Simulation summary

[PBEsol ΔSCF on r2SCAN+rVV10 geometries] fluorinated m-HfO₂(1̄11) at a coverage of 18.3 F atoms nm⁻², surface Hf atom (bonded to 4 F and O, and to C of the adsorbate; 0.2 Å below the adsorbate-free surface's top heavy atom) beside reacted InMe3 (split into C2H6In (on F) and CH3 (on Hf)), coverage 0.76 per nm² (remark: its lab check passed, but had no case like this; the surface is metastable, as it has a lower form; its calibration, in a metal, may not carry over; other products may be lower; less sure for a transition metal in a compound): Hf 4f7/2 core ionization energy (relative to the vacuum level of the surface with no adsorbate, calibrated using one experimental peak) = 23.95 eV